First-principles data

[LAK on r2SCAN geometries] a-Ga-Zn-O (cation ratio Ga:Zn = 1:1), Zn atom (bonded to 4 O and 1 H; to 4 O without the defect; 2.11 Å from the defect) at interstitial H (charge -1; as H on metal; nearest metals Ga at 1.5 Å, Zn at 2.1 Å, Ga at 2.7 Å, Zn at 2.9 Å and Ga at 3.1 Å) (remark: such values missed their lab check; a learned potential made the glass; usually not the lowest form at this charge): quadrupole coupling C_Q of ⁶⁷Zn = -23.2 MHz
[HSE06 on r2SCAN geometries] amorphous indium gallium zinc oxide with an atomic ratio of In:Ga:Zn = 2:1:3, Zn atom (with a share of the trapped electrons; neighbours O at 2.00, 2.06 and 2.16 Å; nearest metal Ga at 2.45 Å; 2.4 Å from the defect) at an O vacancy holding one H (charge -1; as H on metal; the missing O was bonded to 2 In and 2 Zn; nearest metals In at 2.2 Å, In at 2.3 Å, Zn at 2.4 Å, Ga at 2.9 Å and Zn at 3.0 Å) (remark: such values missed their lab check; a learned potential made the glass; it may ionize in a larger cell; metals trap two of the electrons, and in HSE06 such forms are almost never as stable as charge +1): quadrupole coupling C_Q of ⁶⁷Zn = -20.7 MHz, field-gradient asymmetry η = 0.58
[r2SCAN meta-GGA] amorphous InGaZnO4, Zn atom (bonded to 4 O; 2.58 Å from the defect) at an O vacancy with one H 2.3 Å away (charge -1; as H on metal; the missing O was bonded to 3 In and 1 Ga; the metals nearest to the vacant site are In at 1.9 Å, In at 1.9 Å, Ga at 2.1 Å, In at 2.6 Å and Ga at 3.6 Å) (remark: such values missed their lab check; a learned potential made the glass; it may ionize in a larger cell; metals trap two of the electrons, and in HSE06 such forms are almost never as stable as charge +1): quadrupole coupling C_Q of ⁶⁷Zn = 30.7 MHz, field-gradient asymmetry η = 0.30
[r2SCAN meta-GGA] a-Ga-Zn-O (cation ratio Ga:Zn = 1:5), Zn atom (bonded to 4 O; 3.24 Å from the defect) at interstitial H (charge -1; as a hydroxyl; nearest metals Zn at 2.3 Å, Zn at 2.4 Å, Zn at 2.6 Å, Ga at 2.6 Å and Zn at 2.6 Å) (remark: such values missed their lab check; a learned potential made the glass; metals trap two of the electrons, and in HSE06 such forms are almost never as stable as charge +1; includes a lasting rearrangement of the glass): quadrupole coupling C_Q of ⁶⁷Zn = 15.4 MHz, field-gradient asymmetry η = 0.57
[r2SCAN meta-GGA] a-In-Zn-O (cation ratio In:Zn = 1:5), Zn atom (bonded to 4 O; 2.97 Å from the defect) at interstitial H (charge +1; as a hydroxyl; nearest metals Zn at 2.4 Å, Zn at 2.5 Å, Zn at 2.5 Å, Zn at 2.6 Å and Zn at 2.6 Å) (remark: such values missed their lab check; a learned potential made the glass; includes a lasting rearrangement of the glass): quadrupole coupling C_Q of ⁶⁷Zn = -13.3 MHz, field-gradient asymmetry η = 0.59
[HSE06 on r2SCAN geometries] amorphous indium gallium zinc oxide with an atomic ratio of In:Ga:Zn = 5:1:6, Zn atom (bonded to 4 O; 3.34 Å from the defect) at an O vacancy (charge 0; the missing O was bonded to 1 In and 2 Zn; nearest metals In at 1.3 Å, Zn at 1.7 Å, Zn at 2.7 Å, Zn at 2.8 Å and Zn at 3.2 Å) (remark: such values missed their lab check; a learned potential made the glass; includes a lasting rearrangement of the glass): quadrupole coupling C_Q of ⁶⁷Zn = 32.0 MHz
[HSE06 on r2SCAN geometries] amorphous Ga-Zn oxide (Ga:Zn = 2:1), Zn atom (bonded to 4 O; 3.67 Å from the defect) at an O vacancy (charge +2; the missing O was bonded to 2 Ga and 1 Zn; nearest metals Ga at 2.0 Å, Ga at 2.4 Å, Zn at 2.9 Å, Ga at 3.0 Å and Zn at 3.7 Å) (remark: such values missed their lab check; a learned potential made the glass; includes a lasting rearrangement of the glass; the sign means little, as η is near 1): quadrupole coupling C_Q of ⁶⁷Zn = -24.3 MHz
[LAK on r2SCAN geometries] a-Ga-Zn-O (cation ratio Ga:Zn = 1:2), Zn atom (with a share of the trapped electrons; neighbours O at 1.98, 2.01 and 2.09 Å; nearest metal Ga at 2.46 Å; 1.54 Å from the defect) at an O vacancy (charge 0; the missing O was bonded to 1 Ga and 2 Zn; nearest metals Ga at 1.5 Å, Zn at 1.5 Å, Zn at 1.9 Å, Ga at 3.0 Å and Zn at 3.3 Å) (remark: such values missed their lab check; a learned potential made the glass): quadrupole coupling C_Q of ⁶⁷Zn = 21.0 MHz, field-gradient asymmetry η = 0.58
[r2SCAN meta-GGA] a-In-Zn-O (cation ratio In:Zn = 1:2), Zn atom (bonded to 4 O; 3.93 Å from the defect) at interstitial H (charge -1; as H on metal; nearest metals Zn at 1.7 Å, In at 2.0 Å, Zn at 2.7 Å, In at 2.8 Å and Zn at 2.9 Å) (remark: such values missed their lab check; a learned potential made the glass; usually not the lowest form at this charge; includes a lasting rearrangement of the glass): quadrupole coupling C_Q of ⁶⁷Zn = 19.4 MHz, field-gradient asymmetry η = 0.49
[r2SCAN meta-GGA] amorphous indium gallium zinc oxide with an atomic ratio of In:Ga:Zn = 1:3:6, Zn atom (bonded to 4 O at 1.95 to 1.98 Å), defect-free, quenched sample 5 (remark: such values missed their lab check; a learned potential made the glass): quadrupole coupling C_Q of ⁶⁷Zn = 10.8 MHz, field-gradient asymmetry η = 0.84
[r2SCAN meta-GGA] amorphous indium gallium zinc oxide with an atomic ratio of In:Ga:Zn = 1:1:2, Zn atom (bonded to 4 O; 3.51 Å from the defect) at an O vacancy (charge 0; the missing O was bonded to 2 In and 2 Zn; nearest metals Zn at 1.6 Å, In at 1.9 Å, In at 2.4 Å, Zn at 2.6 Å and Ga at 3.3 Å) (remark: such values missed their lab check; a learned potential made the glass): quadrupole coupling C_Q of ⁶⁷Zn = -17.4 MHz, field-gradient asymmetry η = 0.62
[LAK on r2SCAN geometries] a-In-Zn-O (cation ratio In:Zn = 1:1), Zn atom (bonded to 4 O; 2.62 Å from the defect) at an O vacancy with one H 2.0 Å away (charge -1; as H on metal; the missing O was bonded to 3 In and 1 Zn; the metals nearest to the vacant site are Zn at 1.5 Å, In at 2.0 Å, In at 2.3 Å, In at 2.8 Å and In at 3.0 Å) (remark: such values missed their lab check; a learned potential made the glass; it may ionize in a larger cell; metals trap two of the electrons, and in HSE06 such forms are almost never as stable as charge +1; the sign means little, as η is near 1): quadrupole coupling C_Q of ⁶⁷Zn = -12.6 MHz
[LAK on r2SCAN geometries] amorphous In-Zn oxide (In:Zn = 1:3), Zn atom (bonded to 4 O and 1 H; to 4 O without the defect; 1.68 Å from the defect) at interstitial H (charge -1; as H on metal; nearest metals Zn at 1.6 Å, Zn at 1.7 Å, Zn at 2.8 Å, Zn at 3.1 Å and Zn at 3.2 Å) (remark: such values missed their lab check; a learned potential made the glass; usually not the lowest form at this charge; includes a lasting rearrangement of the glass): quadrupole coupling C_Q of ⁶⁷Zn = 18.2 MHz
[LAK on r2SCAN geometries] amorphous indium gallium zinc oxide with an atomic ratio of In:Ga:Zn = 1:1:4, Zn atom (bonded to 4 O; 3.80 Å from the defect) at an O vacancy holding one H (charge +1; as H on metal; the missing O was bonded to 1 In, 1 Ga and 2 Zn; nearest metals Ga at 1.8 Å, Zn at 2.0 Å, In at 2.5 Å, Zn at 2.6 Å and Ga at 3.2 Å) (remark: such values missed their lab check; a learned potential made the glass; the sign means little, as η is near 1): quadrupole coupling C_Q of ⁶⁷Zn = 15.4 MHz